Calculated properties

NaAlS2 [Pna21]
functional: r²SCAN+rVV10
formation energy: -1.41 eV/atom

Li2Al3O5 [P-3m1]
functional: r2SCAN
formation energy: -2.90 eV/atom